When 1T-PtSe$_2$ is calculated with PBE, the D(E$_F$) is 0.255 states/eV per atom.